Task: estimate the HSE06 result for the (100) surface of In3BiTe4 (space group I4/mmm) (12.5 Å film) (remark: doubtful: it includes the strain energy of another functional's geometry).
Answer: surface energy γ 0.20 J m⁻²

Q: What does MS0 give for HfLa₂ (space group Immm)?
A: The calculated VBM–CBM gap is 0.00 eV.

Q: What does PET-OMAD-S (machine-learned potential) give for the PdZn₅(101̄0) surface (space group P6̄2m) (film thickness 4.1 Å)?
A: The surface energy γ is 1.25 J m⁻².

Task: estimate the r2SCAN result for the Al₅Co₂IrNi₂(110) surface (space group P4mm) (film thickness 4.1 Å).
Answer: average nearest-neighbor distance 2.455 Å, slab thickness between the outermost nuclei 2.377 Å and shortest interatomic contact 2.425 Å

Q: What does r2SCAN+SOC give for Au2InBi (space group P-6m2) (remark: doubtful)?
A: The energy of mixing ΔE_mix (reference states: AuBi and AuIn, both in space group P63/mmc) is 8.697 meV/atom.

Q: What does TM give for MoNNb (space group P4/nmm)?
A: The DOS within ~0.2 eV of EF is 0.301 states/eV per atom.

Task: estimate the PBEsol result for a neutral S-on-Te antisite (site 3 of 5) in MgCd5STe5 (space group P3m1) (36-atom cell, from the pure elements).
Answer: defect formation enthalpy ΔHf -0.41 eV

Q: What does HSE06+D3(BJ) give for an atomically thin sheet of Bi₄GeSe₈Sn (space group Cm) (1 ML) (remark: doubtful: it includes the strain energy of another functional's geometry)?
A: The formation enthalpy is -0.30 eV/atom.

Q: What does CAM-B3LYP give for CdHg₂Te₃ (space group Cc)?
A: The calculated maximum gap around the Fermi energy is 2.479 eV and the calculated HOMO-LUMO gap is 2.479 eV.

Q: What does PBEsol give for the Ge₂In₃Mg₃Ni(101̄0) surface (space group P6̄2m) (film thickness 12.5 Å)?
A: The work function Φ is 3.89 eV.

Q: What does PBEsol give for the Fe₄NiPd₄(110) surface (space group I4/mmm) (film thickness 11.4 Å)?
A: The work function Φ is 4.72 eV.

Task: estimate the PBEsol result for Co11Pb3Si2 (space group P4/mmm).
Answer: volumetric mass density 10.99 g cm⁻³, average nearest-neighbor distance 2.413 Å, lattice constant a 6.085 Å, c lattice constant 5.412 Å, average distance d_avg from Si to the 8 nearest atoms 2.328 Å and average distance d_avg from Pb to the 8 nearest atoms 2.634 Å

Task: estimate the N12 result for a neutral vacancy on the indium sublattice (VIn) in Al₃As₅In₃P (space group R3) (24-atom simulation cell, with respect to the elemental phases) (remark: doubtful: it includes the strain energy of another functional's geometry).
Answer: defect formation enthalpy ΔHf 3.53 eV

Q: What does HSE03 give for the (10-10) surface of Zr2Co3Al (space group P63/mmc) (4.4 Å film)?
A: The calculated VBM–CBM gap is 0.00 eV.

Q: What does PBEsol give for the (100) surface of SmCu2Sn2 (space group P4/nmm) (4.4 Å film)?
A: The surface energy γ is 0.96 J m⁻².

Task: estimate the PBEsol result for the (100) surface of PtAl3 (space group Pnma) (6.8 Å film).
Answer: calculated VBM–CBM gap 0.00 eV

Task: estimate the vdW-DF2 result for manganese on the copper site (MnCu) (site 3 of 3) in Cu₅Pt₂Zn (space group Pbam) (1 out of 20).
Answer: DOS within ~0.4 eV of EF 0.243 states/eV per atom, spin polarisation in the vicinity of the Fermi level -7.84 %, total spin moment per cell 4.334 μ_B and maximum spin magnetic moment on a single atom 3.655 μ_B

Q: What does HSE06 give for the AgPtZr₄(110) surface (space group P4/mmm) (film thickness 9.4 Å)?
A: The DOS within ~0.2 eV of EF is 0.716 states/eV per atom.

Q: What does r2SCAN give for cobalt on the nickel site (CoNi) (next to 1 Pt and 7 Si) in Ni₃PtSi₅ (space group P3m1) (1 out of 12)?
A: The substitution energy is 0.02 eV.

Q: What does r2SCAN give for a neutral platinum antisite on the zinc site (PtZn) (site 2 of 3) in InLa₂Pt₃Zn₄ (space group P4̄m2) (supercell of 30 atoms)?
A: The DOS within ~0.4 eV of EF is 0.497 states/eV per atom.

Q: What does vdW-DF-C09 give for tantalum on the niobium site (TaNb) (4-fold site) in Nb₃S (space group C2) (1 out of 24) (remark: doubtful: it includes the strain energy of another functional's geometry)?
A: The substitution energy is 0.35 eV.

Q: What does r2SCAN give for the Mo₈Nb₂W(001) surface (space group C2/m) (film thickness 13.6 Å)?
A: The DOS within ~0.2 eV of EF is 0.759 states/eV per atom.

Q: What does optB88-vdW give for a neutral vacancy on the titanium sublattice (VTi) (10-fold site) in Ir₂Si₃Ti₃ (space group Cmcm) (supercell of 48 atoms)?
A: The DOS within ~0.4 eV of EF is 0.684 states/eV per atom.

Q: What does PBEsol+DMFT give for a (110) slab of Fe₂Ge (~11 Å thick, outermost Fe replaced by Ru)?
A: The maximum PM-phase persistent d-shell moment is 1.467 μ_B, the largest instantaneous d-shell magnetic moment is 2.164 μ_B and the mass enhancement factor is 3.210.